Within PBEsol, Ba2CuFeO3S (space group P4/nmm) is found to have a density of states within about 0.4 eV of the Fermi energy of 0.388 states/eV per atom, a spin polarisation of the electronic states near the Fermi level of -65.36 % and a highest spin magnetic moment among all atomic sites of 3.558 μB.
Within TPSS, Ti$_3$Ru$_2$Ir (space group I4/mmm, tetragonal) (+2.4% (001) biaxial strain) is found to have a density of states within about 0.4 eV of the Fermi energy of 0.890 states/eV per atom.
Within r²SCAN, Hg$_5$Cd$_2$Te$_7$ (space group R-3m, rhombohedral) is found to have a density of states within about 0.4 eV of the Fermi energy of 0.466 states/eV per atom.
Within PBEsol, ordered PbZn$_{1.5}$Hg$_{0.5}$Te$_3$ (space group C2/m, monoclinic) is found to have a density of states within about 0.4 eV of the Fermi energy of 0.315 states/eV per atom.